Computed values

crystal & symmetry & functional & remark & result & experiment \\
\hline
film of Ir(111) on Ta$_2$C(0001) (anti-CdI2 structure) & - & r2SCAN+rVV10 & this method failed its lab check & work of separation 6.53 J/m²; work of adhesion (at most twice the metal's surface energy) 5.81 J/m²; contact angle 0 degrees & - \\
β-Al0.25Ga1.75O3/β-Ga2O3 on β-Ga2O3(010) & - & a dielectric-dependent hybrid + spin-orbit coupling & - & electron barrier from the first layer into the second -0.221 eV; calculated first layer's gap 5.240 eV; calculated second layer's gap 5.041 eV & - \\
WTeSe on MoSeS & - & r2SCAN+rVV10 & - & binding energy 17.59 meV/Å²; spacing 3.431 Å; interface dipole -0.072 eV & - \\
Si(111)/InSe(0001) [P-6m2] heterojunction & - & r2SCAN+rVV10 with HSE06 band edges & - & valence offset (film less substrate) -0.62 eV; conduction offset (film less substrate) -0.60 eV & - \\
HfIr/amorphous ZrO$_2$ gate stack & - & r2SCAN with HSE06 band edges & a learned potential made the glass; doubtful & hole barrier 4.081 eV & - \\
AlB2-type YSi$_2$(10-10) on a monoclinic HfO$_2$(111) substrate & - & r2SCAN+rVV10 with HSE06 band edges & this method failed a lab check: a barrier's change between two metals on one substrate & electron barrier 1.50 eV; hole barrier 4.16 eV & - \\
Pm-3m YMg(100) on P63/mmc LiNbO2(0001) & - & r2SCAN+rVV10 & this method failed a lab check: work of separation & work of separation 1.27 J/m² & - \\
amorphous Hf0.5Sr0.5O1.29N0.14 on GaN & - & dielectric-dependent PBE0 & a learned potential made the glass & calculated insulator gap 4.723 eV & - \\
film of FePt(001) on As$_2$O$_5$(100) & - & r2SCAN+rVV10 & - & shortest distance across 1.84 Å; interface dipole -1.98 eV & - \\
film of RaF$_2$(110) on AgAlTe$_2$(101) & - & r2SCAN+rVV10 & - & work of separation 0.54 J/m²; shortest distance across 1.72 Å; interface dipole -1.60 eV & - \\
1L-ZrSeS/1L-HfSe$_2$ & - & r2SCAN+rVV10 with HSE06 band edges & - & electron barrier from the lower sheet into the upper -0.113 eV & - \\
Hf$_2$Si(001) on a PbBr$_2$(100) substrate & - & r2SCAN+rVV10 with HSE06 band edges & this method failed a lab check: a barrier's change between two metals on one substrate & hole barrier 2.31 eV & - \\
ScB12 on SiGe(001) & - & r²SCAN & - & interface energy 1.40 J/m² & - \\
K(110) on SrO(001) (rock salt structure) & - & r2SCAN+rVV10 with HSE06 band edges & - & electron barrier 1.58 eV & - \\
Pt$_2$Ga$_3$/ZnO(10-10) & - & r2SCAN with HSE06 band edges & this method failed its lab check & electron barrier -0.01 eV; hole barrier 2.51 eV & - \\
ZnO & #186 & dielectric-dependent hybrid r2SCAN & - & calculated band gap with spin-orbit coupling 3.38 eV & ZnO (phase not stated): band gap = 3.37 eV (intrinsic ZnO) \\
Ti$_2$AlC(0001) on a SrAl$_4$O$_7$(100) substrate & - & r2SCAN+rVV10 with HSE06 band edges & this method failed a lab check: a barrier's change between two metals on one substrate & electron barrier 0.44 eV; hole barrier 5.15 eV & - \\
In0.25Al0.5Ga0.25N/In0.125Al0.75Ga0.125N on GaN(0001) & - & HSE06 + spin-orbit coupling & - & electron barrier from the first layer into the second 0.667 eV; calculated first layer's gap 2.932 eV; calculated second layer's gap 4.084 eV & - \\
Ta solute in W at 650 K & - & r²SCAN & - & free energy of segregation to grain boundaries -0.150 eV; segregation energy at the deepest site -0.241 eV; volume added per dissolved atom 1.650 Å³ & - \\
film of LaRh$_2$(110) on AgInTe$_2$(110) & - & r2SCAN+rVV10 & - & shortest distance across 2.61 Å; interface dipole -0.76 eV & - \\
film of NbC(100) on MgF$_2$(100) & - & r2SCAN+rVV10 & - & shortest distance across 2.28 Å; interface dipole -0.50 eV & - \\
Pt$_2$Si/Si(001), with Ge segregation & - & r2SCAN with HSE06 band edges & this method failed its lab check & electron barrier 0.58 eV; hole barrier 0.53 eV & - \\
Hf$_2$Au/BeTe(001) & - & r²SCAN & - & interface energy 0.75 J/m² & - \\
YAg(110) on a Bi$_2$Sn$_2$O$_7$(110) substrate & - & r2SCAN+rVV10 with HSE06 band edges & this method failed a lab check: a barrier's change between two metals on one substrate & hole barrier 2.83 eV & - \\